First-principles data

Pt2NiZn [C2/m]; LDA; mean distance from the Zn site to its 12 nearest neighbours: 2.663 Å